C2Nb4SSeTe2 [Cm, No. 8] ((100) biaxial strain, ε = +1.5%) was studied in r²SCAN, where its theoretical bandgap energy equals 0.00 eV. CuGa2S3Br [Cm] was studied in PET-MAD-S 1.6 (machine-learned potential), where its atomic volume equals 21.6 Å³/atom. Within SevenNet-0 (machine-learned potential), AgNiSb2 [P-3m1, No. 164] is found to have a C44 of 18.18 GPa, a ν_VRH of 0.395, a polycrystalline longitudinal elastic wave velocity vl of 3.711 km s⁻¹, a speed of sound (shear waves, polycrystal) of 1.549 km s⁻¹ and a Debye temperature from elastic constants of 188.5 K. F8Mo2O [C2/m, No. 12] was studied in r2SCAN+rVV10 (remark: doubtful: the cells may be in different spin or electronic states, so their differences needn't come from the stated change), where its ΔHf equals -2.62 eV atom⁻¹.